## cubic Ba2MgMoO6 [Fm-3m], temperature: 300
Boltzmann equation in r²SCAN+U results
mean lattice thermal conductivity in r2SCAN+U at 300 K: 7.00 W/(m K)
lattice thermal conductivity in its worst direction at 300 K by the Boltzmann equation in r2SCAN+U: 7.02 W/(m K)
ratio of the best direction's lattice thermal conductivity to the worst's at 300 K by the Boltzmann equation in r2SCAN+U: 1.00
mean width of the phonons, as a share of their frequency, at 300 K by the Boltzmann equation in r2SCAN+U: 1.87 %
share of the lattice thermal conductivity that is tunnelling between modes at 300 K by the Boltzmann equation in r2SCAN+U: 4.56 %

## tetragonal Cu2BeO4 [I4_1/amd], temperature: 300
Boltzmann equation in r²SCAN+U results
mean lattice thermal conductivity in r2SCAN+U at 300 K: 38.7 W/(m K)
lattice thermal conductivity in its worst direction at 300 K by the Boltzmann equation in r2SCAN+U: 10.23 W/(m K)
ratio of the best direction's lattice thermal conductivity to the worst's at 300 K by the Boltzmann equation in r2SCAN+U: 5.17
mean width of the phonons, as a share of their frequency, at 300 K by the Boltzmann equation in r2SCAN+U: 0.75 %
share of the lattice thermal conductivity that is tunnelling between modes at 300 K by the Boltzmann equation in r2SCAN+U: 1.79 %

## NiSnO3 [R3c], temperature: 300
Boltzmann equation in r²SCAN+U results
remark: without scattering by spins
mean lattice thermal conductivity in r2SCAN+U at 300 K: 20.0 W/(m K)
lattice thermal conductivity in its worst direction at 300 K by the Boltzmann equation in r2SCAN+U: 18.85 W/(m K)
ratio of the best direction's lattice thermal conductivity to the worst's at 300 K by the Boltzmann equation in r2SCAN+U: 1.18

## tetragonal K2ZnV2O7 [P-42_1m], temperature: 300
Boltzmann equation in r²SCAN+U results
mean lattice thermal conductivity in r2SCAN+U at 300 K: 1.00 W/(m K)
lattice thermal conductivity in its worst direction at 300 K by the Boltzmann equation in r2SCAN+U: 0.64 W/(m K)
ratio of the best direction's lattice thermal conductivity to the worst's at 300 K by the Boltzmann equation in r2SCAN+U: 1.83
mean width of the phonons, as a share of their frequency, at 300 K by the Boltzmann equation in r2SCAN+U: 5.88 %
share of the lattice thermal conductivity that is tunnelling between modes at 300 K by the Boltzmann equation in r2SCAN+U: 38.64 %

## rhombohedral WBO3 [R-3c], temperature: 300
Boltzmann equation in r²SCAN+U results
remark: without scattering by spins
mean lattice thermal conductivity in r2SCAN+U at 300 K: 35.3 W/(m K)
lattice thermal conductivity in its worst direction at 300 K by the Boltzmann equation in r2SCAN+U: 33.61 W/(m K)
ratio of the best direction's lattice thermal conductivity to the worst's at 300 K by the Boltzmann equation in r2SCAN+U: 1.07

## rhombohedral Cu3TiTa3O11 [R-3c], temperature: 300
Boltzmann equation in r²SCAN+U results
mean lattice thermal conductivity in r2SCAN+U at 300 K: 1.58 W/(m K)
lattice thermal conductivity in its worst direction at 300 K by the Boltzmann equation in r2SCAN+U: 1.52 W/(m K)
ratio of the best direction's lattice thermal conductivity to the worst's at 300 K by the Boltzmann equation in r2SCAN+U: 1.11
mean width of the phonons, as a share of their frequency, in r2SCAN+U at 300 K: 7.0 %
share of the lattice thermal conductivity that is tunnelling between modes at 300 K by the Boltzmann equation in r2SCAN+U: 49.06 %

## rhombohedral ZnNiO2 [R-3m], temperature: 300
Boltzmann equation in r²SCAN+U results
remark: without scattering by spins
mean lattice thermal conductivity in r2SCAN+U at 300 K: 12.3 W/(m K)
lattice thermal conductivity in its worst direction at 300 K by the Boltzmann equation in r2SCAN+U: 12.32 W/(m K)
ratio of the best direction's lattice thermal conductivity to the worst's at 300 K by the Boltzmann equation in r2SCAN+U: 1.00

## orthorhombic CsCuO [Cmcm], temperature: 300
Boltzmann equation in r²SCAN+U results
mean lattice thermal conductivity in r2SCAN+U at 300 K: 1.32 W/(m K)
lattice thermal conductivity in its worst direction at 300 K by the Boltzmann equation in r2SCAN+U: 0.73 W/(m K)
ratio of the best direction's lattice thermal conductivity to the worst's at 300 K by the Boltzmann equation in r2SCAN+U: 2.99
mean width of the phonons, as a share of their frequency, at 300 K by the Boltzmann equation in r2SCAN+U: 5.90 %
share of the lattice thermal conductivity that is tunnelling between modes at 300 K by the Boltzmann equation in r2SCAN+U: 9.00 %

## triclinic SrPbCu4O4 [P-1], temperature: 300
Boltzmann equation in r²SCAN+U results
mean lattice thermal conductivity in r2SCAN+U at 300 K: 0.85 W/(m K)
lattice thermal conductivity in its worst direction at 300 K by the Boltzmann equation in r2SCAN+U: 0.77 W/(m K)
ratio of the best direction's lattice thermal conductivity to the worst's at 300 K by the Boltzmann equation in r2SCAN+U: 1.24
mean width of the phonons, as a share of their frequency, at 300 K by the Boltzmann equation in r2SCAN+U: 5.22 %
share of the lattice thermal conductivity that is tunnelling between modes at 300 K by the Boltzmann equation in r2SCAN+U: 44.55 %

## monoclinic Li2NiO3 [C2/m], temperature: 300
Boltzmann equation in r²SCAN+U results
mean lattice thermal conductivity in r2SCAN+U at 300 K: 11.9 W/(m K)
lattice thermal conductivity in its worst direction at 300 K by the Boltzmann equation in r2SCAN+U: 7.31 W/(m K)
ratio of the best direction's lattice thermal conductivity to the worst's at 300 K by the Boltzmann equation in r2SCAN+U: 2.02
mean width of the phonons, as a share of their frequency, at 300 K by the Boltzmann equation in r2SCAN+U: 2.17 %
share of the lattice thermal conductivity that is tunnelling between modes at 300 K by the Boltzmann equation in r2SCAN+U: 4.89 %

## orthorhombic ordered W0.5Mo0.5O2 [Cmmm], temperature: 300
Boltzmann equation in r²SCAN+U results
remark: without scattering by spins
mean lattice thermal conductivity in r2SCAN+U at 300 K: 40.5 W/(m K)
lattice thermal conductivity in its worst direction at 300 K by the Boltzmann equation in r2SCAN+U: 25.39 W/(m K)
ratio of the best direction's lattice thermal conductivity to the worst's at 300 K by the Boltzmann equation in r2SCAN+U: 2.68

## tetragonal K3CuO2 [P4_12_12], temperature: 300
Boltzmann equation in r²SCAN+U results
mean lattice thermal conductivity in r2SCAN+U at 300 K: 0.88 W/(m K)
lattice thermal conductivity in its worst direction at 300 K by the Boltzmann equation in r2SCAN+U: 0.72 W/(m K)
ratio of the best direction's lattice thermal conductivity to the worst's at 300 K by the Boltzmann equation in r2SCAN+U: 1.35
mean width of the phonons, as a share of their frequency, at 300 K by the Boltzmann equation in r2SCAN+U: 6.40 %
share of the lattice thermal conductivity that is tunnelling between modes at 300 K by the Boltzmann equation in r2SCAN+U: 54.00 %

## VO [Cmcm], temperature: 300
Boltzmann equation in r²SCAN+U results
remark: without scattering by spins
mean lattice thermal conductivity in r2SCAN+U at 300 K: 35.3 W/(m K)
lattice thermal conductivity in its worst direction at 300 K by the Boltzmann equation in r2SCAN+U: 31.58 W/(m K)
ratio of the best direction's lattice thermal conductivity to the worst's at 300 K by the Boltzmann equation in r2SCAN+U: 1.29